First-principles data

HISS run on 4H-silicon carbide, gallium–vacancy defect pair (Ga_Si–V_Si), on the hexagonal site of Si and the hexagonal site of Si, net spin 2 μB at charge -1 and 3 μB at charge -2 (remark: the same atoms are lower as another defect; the spin is unsure; may be a broken-symmetry spin state; the pair isn't bound at some charges; such values missed their lab check) finished: vertical optical emission energy, conduction band to defect, charge -1 before capture = 1.22 eV, Franck-Condon photoionization energy for electron release from charge -2 = 1.74 eV, E_em for hole capture at q = -2 (vertical, if radiative) = 1.94 eV, E_abs for hole photoemission to the valence band from q = -1 (vertical) = 2.47 eV